Computed values

* ZrSnO4 [I-4m2], (100) surface, 5.9 Å film: PET-MAD-S 1.6+D3(BJ) (machine-learned potential) E_surf 1.2 J/m^2
* (1 0 0)-oriented high-pressure UO3 surface, 13.0 Å thick film: r2SCAN+SOC (remark: doubtful: it includes the strain energy of another functional's geometry) E_surf 0.7 J/m^2
* (0 0 1)-oriented MgIrO4 surface [No. 14], 10.0 Å thick film: SG4 (remark: doubtful: it includes the strain energy of another functional's geometry) E_surf 1.3 J/m^2
* Cd2Zn3S4Se [Imm2], (100) surface, 3.9 Å film: MACE-MPA-0+D3(BJ) (machine-learned potential) E_surf 0.5 J/m^2
* (0 1 0)-oriented PbSnSTe surface [No. 8], 10.7 Å thick film: DFT-LDA (remark: doubtful: it includes the strain energy of another functional's geometry) E_surf 0.5 J/m^2
* (0 0 1)-oriented Ti5MnIr6 surface [No. 10], 13.2 Å thick film: MACE-MPA-0 (machine-learned potential) (remark: not the ground state) E_surf 2.0 J/m^2
* (0 1 0)-oriented HfCoSi surface [No. 62], 9.5 Å thick film: r2SCAN+rVV10 E_surf 3.0 J/m^2
* (0 1 0)-oriented Ti4W surface [No. 11], 4.6 Å thick film: HSE06 hybrid DFT (remark: doubtful: it includes the strain energy of another functional's geometry) E_surf 2.2 J/m^2
* (1 0 0)-oriented Sr2CdSb2 surface [No. 36], 7.1 Å thick film: PET-MAD-S 1.6 (machine-learned potential) E_surf 0.8 J/m^2
* (1 1 0)-oriented MgNb2Ir3 surface [No. 123], 8.3 Å thick film: DFT-LDA (remark: doubtful: it includes the strain energy of another functional's geometry) E_surf 2.9 J/m^2
* (10-10)-oriented Yb3AuIn3Ge2 surface [No. 189], 18.9 Å thick film: GAM (remark: doubtful: it includes the strain energy of another functional's geometry) E_surf 0.6 J/m^2
* Hf3ZrBi2As2 [P3m1], (11-20) surface, 3.9 Å film: WC (remark: doubtful: it includes the strain energy of another functional's geometry) E_surf 1.1 J/m^2
* (1 0 0)-oriented Pd4AgSn surface [No. 12], 12.6 Å thick film: r2SCAN meta-GGA E_surf 1.5 J/m^2
* (10-10)-oriented TaAs surface [No. 194], 14.4 Å thick film: r2SCAN meta-GGA E_surf 1.6 J/m^2
* (1 1 0)-oriented Hf4CoAg surface [No. 123], 4.5 Å thick film: r2SCAN meta-GGA (remark: doubtful: it includes the strain energy of another functional's geometry) E_surf 2.0 J/m^2
* Ti4N3 [I4/mmm], (100) surface, 10.4 Å film: PET-MAD-S 1.6 (machine-learned potential) E_surf 1.9 J/m^2
* (0 1 0)-oriented SrLaCuSe3 surface [No. 11], 8.2 Å thick film: SG4 (remark: doubtful: it includes the strain energy of another functional's geometry) E_surf 0.7 J/m^2
* (10-10)-oriented Ru4Rh surface [No. 164], 9.3 Å thick film: MACE-MPA-0 (machine-learned potential) E_surf 2.7 J/m^2
* Ta6V7 [R-3m], (10-11) surface, 12.8 Å film: r2SCAN meta-GGA E_surf 2.9 J/m^2
* (1 0 1)-oriented Sr5Mg4Zn surface [No. 123], 15.9 Å thick film: DFT (PBEsol) E_surf 0.6 J/m^2
* CaZrP [P4/nmm], (100) surface, 6.2 Å film: DFT (PBEsol) E_surf 1.3 J/m^2
* hashemite (BaCrO4), (1 0 0)-oriented surface, 9.0 Å thick film: r2SCAN+rVV10+SOC (remark: doubtful: it includes the strain energy of another functional's geometry) E_surf 0.7 J/m^2
* Zr4GaSnC2 [P-6m2], (11-20) surface, 6.6 Å film: DFT (PBEsol) E_surf 2.1 J/m^2
* (0 0 1)-oriented Mg2YGa4 surface [No. 15], 8.7 Å thick film: PET-OMat-S (machine-learned potential) E_surf 0.8 J/m^2
* (1 0 0)-oriented Pd5Sn surface [No. 65], 8.0 Å thick film: HISS (remark: doubtful: it includes the strain energy of another functional's geometry) E_surf 1.4 J/m^2
* (0 1 0)-oriented CsNa2F3 surface [No. 71], 9.1 Å thick film: SevenNet-l3i5 (machine-learned potential) E_surf 0.3 J/m^2
* (1 0 0)-oriented Y3Pt surface [No. 62], 10.5 Å thick film: r2SCAN+SOC (remark: doubtful: it includes the strain energy of another functional's geometry) E_surf 1.2 J/m^2
* (1 1 0)-oriented MgYNiCu surface [No. 216], 4.6 Å thick film: DFT (PBEsol) E_surf 1.1 J/m^2
* AuNi3Sn3 [Cm], (010) surface, 4.0 Å film: DFT (PBEsol) E_surf 1.2 J/m^2
* Li2S [Pnma], (010) surface, 5.6 Å film: rVV10 (remark: doubtful: it includes the strain energy of another functional's geometry) E_surf 0.7 J/m^2
* (3 1 1)-oriented fcc Pd surface, 10.5 Å thick film: MEAM (force field) E_surf 1.7 J/m^2 [expt.: Pd (fcc, Fm-3m): mean surface energy 2.1 J/m²]
* (0001)-oriented Cu2Sn3 surface [No. 167], 5.2 Å thick film: HISS (remark: doubtful: it includes the strain energy of another functional's geometry) E_surf 0.7 J/m^2